Compound	System	Method	Remark	log10 of the uptake rate ratio of Ru(0001) to SiOCH at 150 °C
uncovered Ru(0001) compared with a SiOCH surrogate, methylated amorphous SiO$_{2}$ carrying 2.8 Si-bound CH$_{3}$ and 1.4 OH per nm²	initial uptake of tricarbonyl(trimethylenemethane)ruthenium after the inhibitor acetylacetone (enol) (100 Pa; a full layer wherever it stays), P$_{prec}$ = 10 Pa	transition-state theory on optB88-vdW//r²SCAN+rVV10 (no better than guessing on published processes)	r2SCAN+rVV10 missed its lab check on sticking probabilities; first steps on ideal surfaces, not a film's selectivity; one patch of a glass that a learned potential made; the slab may have a lower form; this approach missed its lab check on selectivity; uptake on Ru(0001) is rough; uptake on SiOCH may be too low	-1.0